Simulation summary

Q: What does r²SCAN give for 197Au Mössbauer spectroscopy of BaMg12Au6 (R-3m)?
A: The quadrupole splitting (Au) is -0.85 mm/s, the field gradient Vzz (Au) is -8.04 ×10²¹ V/m² and the field gradient's asymmetry (Au) is 0.06.

Task: estimate the r²SCAN+rVV10 result for Tl2IrBr2F4 (C2/m).
Answer: field gradient Vzz (Ir) -35.6 ×10²¹ V/m², field gradient's asymmetry (Ir) 0.15, quadrupole coupling size (Ir) 703 MHz and highest NQR line (Ir) 353 MHz

Task: estimate the r²SCAN result for Rb3K2UO6 (C2/m).
Answer: hole mass (at 7° from the normal to the ab plane) 5.5 m_e, hole mass (along b) 9.7 m_e and hole mass (at 7° from a) 28 m_e

Q: What does r²SCAN + spin-orbit coupling give for BaBi2O5 (Cmcm) (remark: The undoped crystal's own electrons and holes change the coefficient by 10 μV/K or more up to 10²⁰ per cm³ at 300 K, up to 10²¹ at 600 K and up to 10²¹ at 900 K, and the second set's often at heavier doping and lower temperature too. Those values, of which some even have their sign reversed, hang on the overlap, and on giving electrons and holes the same relaxation time. r2SCAN can close a real gap. HSE06 gives these bands no gap)?
A: The undoped Seebeck coefficient (900 K) is -8 μV/K.

Task: estimate the r²SCAN + spin-orbit coupling result for ScMgRu4Ga2 (P4/mmm).
Answer: magnetic anisotropy constant -0.39 MJ/m³ and magnetic anisotropy energy -0.071 meV per magnetic atom

Task: estimate the HSE result for a H interstitial in Ca2BiF (P21/c).
Answer: transition level above valence band (+1/-1) 0.47 eV and transition level below conduction band (+1/-1) 1.09 eV

Q: What does r²SCAN give for CoIr3 (Pmm2)?
A: The field gradient's asymmetry (Co) is 0.27.

Q: What does r²SCAN give for the 197Au Mössbauer spectrum of Mg3Au (P63/mmc)?
A: The quadrupole splitting (Au) is -0.69 mm/s, the field gradient Vzz (Au) is -6.51 ×10²¹ V/m² and the field gradient's asymmetry (Au) is 0.00.

Task: estimate the r²SCAN + spin-orbit coupling result for Mn2Pd2Pt (Immm).
Answer: orbital moments (spins along [1 0 0.52], Mn) 0.018 μB and orbital moments (spins along b, Mn) 0.020 μB

Task: estimate the HSE result for Y7RuBr12 (R-3).
Answer: computed band gap 0.16 eV

Q: What does r²SCAN+U+rVV10 shifted to the HSE06 gap give for KPuVBr6 (P-31c)?
A: The refractive index at long wavelengths is 1.79, the electronic permittivity is 3.19, the refractive index at 589 nm is 1.83, the birefringence at long wavelengths is 0.056, the birefringence at 589 nm is 0.078 and the onset of direct absorption at 1 per μm is 2.79 eV.

Task: estimate the r²SCAN+rVV10 shifted to the HSE06 gap result for C26H10F2N4Se2 (P-1).
Answer: direct absorption at 589 nm 42 per μm

Task: estimate the r²SCAN with HSE06 band edges result for a Zr atom occupying a Ho lattice site in CsK2Ho(PO4)2 (P-3m1) (remark: 4f levels left out).
Answer: transition level below conduction band (0/-1) 0.59 eV

Task: estimate the HSE06 + spin-orbit coupling result for p-type conduction in ytterbium hexaboride (YbB6) (Pm-3m).
Answer: Seebeck coefficient at 600 K (doping 1e+18 per cm³) -54 μV/K, Seebeck coefficient at 600 K (doping 1e+19 per cm³) -53 μV/K, Seebeck coefficient at 600 K (doping 1e+20 per cm³) -38 μV/K and Seebeck coefficient at 600 K (doping 1e+21 per cm³) 34 μV/K

Task: estimate the r²SCAN result for Sr2Ca6Pd (Fm-3m).
Answer: field gradient Vzz (Sr) 0.00 ×10²¹ V/m², field gradient Vzz (Ca) -1.93 ×10²¹ V/m², field gradient's asymmetry (Ca) 0.00, quadrupole coupling size (Ca) 1.91 MHz, highest NQR line (Ca) 0.409 MHz and field gradient Vzz (Pd) 0.00 ×10²¹ V/m²

Q: What does r²SCAN + spin-orbit coupling give for Cr2MnFeN (P4/mmm)?
A: The orbital moments (spins along c, Cr) is 0.003 μB, the orbital moments (spins along c, Mn) is 0.014 μB, the orbital moments (spins along c, Fe) is 0.044 μB, the orbital moments (spins along a, Cr) is -0.005 μB, the orbital moments (spins along a, Mn) is 0.010 μB and the orbital moments (spins along a, Fe) is 0.027 μB.

Q: What does r²SCAN give for CaAu2S2 (I41/amd)?
A: The field gradient Vzz (Au) is -46.1 ×10²¹ V/m² and the field gradient's asymmetry (Au) is 0.36.

Q: What does r²SCAN+rVV10 give for orthorhombic FeP2 (010) grown on quartz-type AlAsO4 (01-12)?
A: The work of separation is 1.19 J/m² and the interface dipole is 0.06 eV.

Q: What does r²SCAN give for Sr4RhAu (P4/mmm)?
A: The field gradient Vzz (Au) is -1.14 ×10²¹ V/m², the field gradient's asymmetry (Au) is 0.00, the quadrupole coupling size (Au) is 15.1 MHz and the highest NQR line (Au) is 7.57 MHz.

Q: What does r²SCAN give for 197Au Mössbauer spectroscopy of Ba5Au2Sn (I4/mcm)?
A: The quadrupole splitting (Au) is 1.96 mm/s, the field gradient Vzz (Au) is 16.3 ×10²¹ V/m² and the field gradient's asymmetry (Au) is 0.94.

Task: estimate the r²SCAN result for GaMoO3 (C2/c).
Answer: Curie Weiss temperature -486 K

Task: estimate the r²SCAN+rVV10 result for Y3InSe (Pnma).
Answer: energy above hull 20 meV/atom, cohesive energy 4.78 eV/atom, states at Fermi level 0.49 per eV per atom, unenhanced Sommerfeld coefficient 5.75 mJ/(mol K²) and density 5.62 g/cm³

Q: What does r²SCAN+rVV10 give for mercury amide chloride (Hg(NH2)Cl) (Pmma) (T = 300 K)?
A: The lattice thermal conductivity within one 100 nm grain (a) is 3.2 W/(m K), the lattice thermal conductivity within one 100 nm grain (b) is 0.89 W/(m K) and the lattice thermal conductivity within one 100 nm grain (c) is 1.0 W/(m K).

Task: estimate the r²SCAN with HSE06 band edges result for a Ti atom occupying an Al lattice site in alpha-calcium pentafluoroaluminate (C2/c) (optimal growth conditions for forming the defect).
Answer: formation energy with Fermi level in mid gap -0.04 eV

Task: estimate the HSE result for a pair made of In at a substitutional site and Sn at a substitutional site in diamond cubic elemental silicon (Fd-3m).
Answer: binding energy (positive if they attract) (In_Si(0) + Sn_Si(0) → In_Si–Sn_Si(0)) 0.11 eV and binding energy (positive if they attract) (In_Si(-1) + Sn_Si(0) → In_Si–Sn_Si(-1)) -0.12 eV

Task: estimate the r²SCAN result for RuIrF6 (P312).
Answer: rms displacement along one axis at 298 K (Ru) 0.066 Å, rms displacement along one axis at 298 K (Ir) 0.064 Å and rms displacement along one axis at 298 K (F) 0.099 Å

Q: What does r²SCAN+rVV10 give for the 197Au Mössbauer spectrum of NaCdAuTe2 (Pccm)?
A: The quadrupole splitting (Au) is -5.37 mm/s, the field gradient Vzz (Au) is -50.6 ×10²¹ V/m² and the field gradient's asymmetry (Au) is 0.02.

Q: What does r²SCAN with HSE06 band edges give for a Mo atom occupying a vanadium lattice site in LaV2O6(IO3) (Pbcm) (defect at 4d (0.18, 0.77, 0.25), referenced to the host's decomposition phases) (remark: further charges may be stable)?
A: The formation energy with Fermi level in mid gap is 0.32 eV.

Task: estimate the r²SCAN+U result for Ag3MnF7 (Cm).
Answer: rms displacement at 298 K (F, a) 0.145 Å, rms displacement at 298 K (F, b) 0.147 Å and rms displacement at 298 K (F, c) 0.163 Å

Task: estimate the r²SCAN with HSE06 band edges result for a missing W atom in tungstia (WO3) (P21/c) (optimal growth conditions for forming the defect).
Answer: formation energy with Fermi level at valence band top (charge -1) 9.59 eV, formation energy with Fermi level at valence band top (charge -2) 10.84 eV, formation energy with Fermi level at valence band top (charge -3) 13.79 eV, formation energy with Fermi level at valence band top (charge -4) 16.44 eV and formation energy with Fermi level at valence band top (charge -6) 20.57 eV

Q: What does r²SCAN + spin-orbit coupling give for Ru2MnSn (P4/mmm)?
A: The orbital moments (spins along b, Ru) is 0.028 μB, the orbital moments (spins along b, Mn) is 0.025 μB, the orbital moments (spins along b, Sn) is 0.001 μB, the orbital moments (spins along c, Mn) is 0.029 μB and the orbital moments (spins along c, Sn) is 0.002 μB.

Task: estimate the r²SCAN+rVV10 result for cubic ScN (100)/SiC (110) [F-43m] (remark: this method missed its lab check).
Answer: valence offset (film less substrate) 0.36 eV and conduction offset (film less substrate) -1.02 eV